Calculated properties

Formula	Symmetry	Case	Method	Remark	Result
tetragonal Pt4NiAg	P4/mmm	spins alternating (110) planes	BEEF-vdW	-	largest spin moment on one atom 0.646 μB
tetragonal Sm2NiSnO6	P4/mmm	-	GGA-PBEsol	doubtful	largest spin moment on one atom 5.260 μB
triclinic C32H22CuN8O4S4	P1	at 4 GPa	rVV10+SOC	doubtful	largest spin moment on one atom 0.017 μB
AgFeO2	P63/mmc	spins up-up-down-down	GGA-PBEsol	-	largest spin moment on one atom 1.066 μB; energy relative to the parallel start 9.357 meV per Fe atom; density of states within about 0.4 eV of the Fermi level 0.682 states/eV per atom